[r²SCAN] Y6C2PS3 (space group C2/m): occupation n_4d per Y atom = 1.9, occupation n_2p per C atom = 3.4, mean energy of the filled carbon 2p states measured from the Fermi level = -1.95 eV, occupation n_3p per P atom = 4.0, mean energy of the filled phosphorus 3p states measured from the Fermi level = -3.06 eV, occupation n_3p per S atom = 4.7
[r²SCAN] AgMn2Se4 (space group Fd-3m): occupation n_4d per Ag atom = 9.7, mean energy of the filled silver 4d states measured from the Fermi level = -4.13 eV, occupation n_3d per Mn atom = 5.3, mean energy of the filled manganese 3d states measured from the Fermi level = -3.64 eV, occupation n_4p per Se atom = 4.7, mean energy of the filled selenium 4p states measured from the Fermi level = -3.30 eV
[r²SCAN] La3Fe4Al2 (space group C2/m): occupation n_5d per La atom = 2.3, mean energy of the filled lanthanum 5d states measured from the Fermi level = -1.76 eV, occupation n_4f per La atom = 0.2, mean energy of the filled lanthanum 4f states measured from the Fermi level = -1.26 eV, occupation n_3d per Fe atom = 6.7, mean energy of the filled iron 3d states measured from the Fermi level = -2.40 eV
[r²SCAN] Pd8Zn2Al (space group C2/m): occupation n_4d per Pd atom = 9.4, mean energy of the filled palladium 4d states measured from the Fermi level = -2.73 eV, occupation n_3d per Zn atom = 10, mean energy of the filled zinc 3d states measured from the Fermi level = -7.13 eV, occupation n_3p per Al atom = 2.0, mean energy of the filled aluminum 3p states measured from the Fermi level = -3.84 eV